Computed values

hexagonal W3TcC4 (No. 187), Cu as a dilute alloying solute by r2SCAN => ΔH_sol(Cu) 3.33 eV, E_sol(Cu) at the solubility limit 3.33 eV, lattice volume change per dissolved copper atom 0.2 Å3, heat of solution at saturation minus that from the element 0.00 eV
orthorhombic CaCoSi (No. 62) by r2SCAN => formation energy per atom -0.33 eV/atom
Si2ON2 (Pbcn), (110) surface by r2SCAN => ionization energy 6.92 eV
rhombohedral Ca8Gd15AuO32 (No. 166) by HSE06 (remark: the magnetic order is undecided) => maximum local moment m_max 6.87 μB, Js 0.24 T, E(lowest non-FM order) − E(FM) -4 meV per magnetic atom
orthorhombic Zr5Ga4Si (No. 63) by r2SCAN => ρ 6.71 g/cm3, energy above the convex hull of competing phases 14 meV per atom, crystal binding energy relative to isolated atoms 5.22 eV/atom, density of states at the Fermi level 0.54 per eV per atom
CaYNiGa3 (I-4m2) by r2SCAN => bulk modulus 68 GPa
cubic NaBiSe2 (No. 227) by r2SCAN+rVV10 => bulk modulus 42 GPa
monoclinic Hg3ZnF4 (No. 14) by r2SCAN+rVV10 => cell volume per atom 16.0 Å³ per atom